| Formula | System | Method | Remark | Result |
|---|---|---|---|---|
| elementary step SiH2I2* → SiHI2* + H* on the Ni/Si-terminated NiSi(111) surface precovered by 1.3 iPr-amd nm⁻² | 1.54 nm² cell, iPr-amd: N,N'-diisopropylacetamidinate | r2SCAN+rVV10//rev-vdW-DF2 | the same calculation in rev-vdW-DF2 missed its lab check on clean surfaces' barriers; an adsorbed state may be short-lived; the top lies below the separated reactants or products | activation barrier relative to the adsorbed reactant -0.10 eV |
| ScF3(100) at its fivefold site | reaction Sc(CF3COO)2* + F* + CF3COOH(g) → Sc(CF3COO)3* + HF(g) at a top Sc atom (originally bonded to 5 F), surface unit cell of 1.62 nm² | HSE06-D3(BJ)//r2SCAN+rVV10 | not checked against measurements; a state may be metastable; includes a rearrangement of the surface | ligand-uptake reaction energy 0.14 eV |